{"compound": "As4 Co6 Sr1", "space_group": "P6̄m2", "method": "PBE", "formation enthalpy [eV per atom]": -0.32}
{"compound": "Ba1 O6 Pb1 Zr2", "space_group": "P4/mmm", "method": "r2SCAN", "remark": "doubtful: it includes the strain energy of another functional's geometry", "formation enthalpy [eV per atom]": -3.17}
{"compound": "Al2 Bi1 La1 O6", "space_group": "P4/nbm", "method": "RPBE", "remark": "doubtful: it includes the strain energy of another functional's geometry", "formation enthalpy [eV per atom]": -2.46}
{"compound": "As5 Ga4 In1", "space_group": "Imm2", "method": "LDA", "formation enthalpy [eV per atom]": -0.30}
{"compound": "Ba2 O6 Sn1 Zr1", "space_group": "Fm3̄m", "method": "MACE-MPA-0 (machine-learned potential)", "formation enthalpy [eV per atom]": -2.88}
{"compound": "Ga1 In2 P3", "space_group": "I4̄m2", "method": "LDA", "formation enthalpy [eV per atom]": -0.26}
{"compound": "Mn1 Si2", "space_group": "I4/mmm", "method": "PBE", "formation enthalpy [eV per atom]": -0.33}
{"compound": "Bi1 Sb1 Te4 Tl2", "space_group": "C2/m", "method": "PBEsol", "formation enthalpy [eV per atom]": -0.24}
{"compound": "C2 Pb3 Si1", "space_group": "P3m1", "method": "TPSS", "remark": "doubtful: it includes the strain energy of another functional's geometry", "formation enthalpy [eV per atom]": 0.59}
{"compound": "Co2 Ge1 Pt2 Si1", "space_group": "Pm", "method": "PBE", "formation enthalpy [eV per atom]": -0.35}
{"compound": "Ge2 Si2 Ti3 W1", "space_group": "Pm", "method": "r2SCAN", "formation enthalpy [eV per atom]": -0.31}
{"compound": "Al1 Co4 Li1 Se8", "space_group": "F4̄3m", "method": "revPBE", "formation enthalpy [eV per atom]": -0.41}
{"compound": "VSn2Se6", "space_group": "P-3m1", "method": "PBE", "remark": "doubtful: it includes the strain energy of another functional's geometry", "formation enthalpy [eV per atom]": -0.36}
{"compound": "Cd1 Si1 Ti2", "space_group": "I4/mmm", "method": "PBEsol", "formation enthalpy [eV per atom]": -0.31}
{"compound": "Cs1 Na1 Ni1 O2", "space_group": "C2/m", "method": "PBE+U", "formation enthalpy [eV per atom]": -1.21}
{"compound": "Ge1 Sc2 Se2 Te2", "space_group": "Imm2", "method": "RPBE", "remark": "doubtful: it includes the strain energy of another functional's geometry", "formation enthalpy [eV per atom]": -0.94}
{"compound": "Cd4Se3Te", "space_group": "Pmm2", "method": "PBEsol+D3(BJ)", "remark": "doubtful: it includes the strain energy of another functional's geometry", "formation enthalpy [eV per atom]": -0.41}
{"compound": "Hf1 Re1 S2 Te2", "space_group": "Imm2", "method": "PBE", "formation enthalpy [eV per atom]": -0.69}
{"compound": "Cu1 K1 O1", "space_group": "F4̄3m", "method": "WC", "formation enthalpy [eV per atom]": -0.23}
{"compound": "CaLiBi", "space_group": "P4/nmm", "method": "RPBE+D3", "formation enthalpy [eV per atom]": -0.87}
{"compound": "AuCu3-type MgPd₃", "method": "PBE+SOC", "remark": "doubtful: it includes the strain energy of another functional's geometry", "formation enthalpy [eV per atom]": -0.48}
{"compound": "Fe3 Pd2 Re3", "space_group": "Amm2", "method": "PBEsol", "formation enthalpy [eV per atom]": 0.08}
{"compound": "O6 Si1 Ti2", "space_group": "C222", "method": "SevenNet-0+D3(BJ) (machine-learned potential)", "formation enthalpy [eV per atom]": -2.93}
{"compound": "Al1 O3 Sc1", "space_group": "R32", "method": "LDA", "remark": "doubtful: it includes the strain energy of another functional's geometry", "formation enthalpy [eV per atom]": -3.57}